DFT results

Task: estimate the Boltzmann equation in the hybrid HSE06 result for orthorhombic Ti2VO4 (space group Fdd2) (remark: without scattering by spins).
Answer: ratio of the lattice thermal conductivity in HSE06 at 300 K in the best direction to that in the worst 1.61, lattice thermal conductivity in HSE06 at 300 K in the worst direction 7.83 W/(m K) and mean lattice thermal conductivity at 300 K by the Boltzmann equation in HSE06 9.91 W/(m K)

Q: What does Boltzmann equation in the hybrid HSE06 give for ilmenite-type MnSnO3 (space group R-3) (remark: without scattering by spins)?
A: The ratio of the lattice thermal conductivity in HSE06 at 300 K in the best direction to that in the worst is 1.33, the lattice thermal conductivity in HSE06 at 300 K in the worst direction is 6.61 W/(m K) and the mean lattice thermal conductivity at 300 K by the Boltzmann equation in HSE06 is 8.04 W/(m K).

Q: What does Boltzmann equation in the hybrid HSE06 give for monoclinic Ca2Ru3O8 (space group C2/m) (remark: without scattering by spins, k-mesh untested)?
A: The ratio of the lattice thermal conductivity in HSE06 at 300 K in the best direction to that in the worst is 2.06, the lattice thermal conductivity in HSE06 at 300 K in the worst direction is 7.74 W/(m K) and the mean lattice thermal conductivity at 300 K by the Boltzmann equation in HSE06 is 11.62 W/(m K).